Task: estimate the r2SCAN molecular dynamics result for the recoil ejection of HfCl4 from the surface of initially bare amorphous HfO2 surface modified by 7.5 added HCl per nm² (outward-normal kick to the whole HfCl4 group incl. shared ligands, 2 Hf-Cl and 2 Cl-Hf bonds to the surface, Hf 2.09 Å below the highest atom, 1.19 nm² cell, 0 K, single trajectory at 4.046 eV recoil) (remark: may be off, as the trajectory didn't conserve energy well; a learned potential made the glass).
Answer: rise of the HfCl4 (at 34.3 fs) 0.51 Å, rise of the HfCl4 (at 74.8 fs) 1.01 Å, rise of the HfCl4 (at 125.8 fs) 1.51 Å, rise of the HfCl4 (at 188.8 fs) 2.00 Å, rise of the HfCl4 (at 272.8 fs) 2.50 Å and rise of the HfCl4 (at 397.3 fs) 3.01 Å